compound; case; method; remark; result
otherwise H-terminated Si(001)-(2×1); "reaction SiH2Cl* + H* → SiH2* + HCl(g) (elimination from an adsorbed fragment; the group's Cl leaves with the other site's H) at the two atoms of one dimer (Ge-SiH2Cl and Ge-H), in-plane supercell area 2.36 nm²"; r²SCAN+rVV10; "not checked against measurements; the path's product lies well above the lowest"; "reaction energy to the separated products 2.87 eV; ΔE_rxn (adsorbed products, before desorption) 2.60 eV; product desorption energy 0.27 eV"
the reaction SiI2OC(CH3)(CHC(CH3)(O))* → acac* + SiI2* on Si-terminated IrSi(011) (axes b < a < c); acac: acetylacetonate; RPBE//rev-vdW-DF2; not checked against measurements; ΔE_rxn (species adsorbed separately) -0.04 eV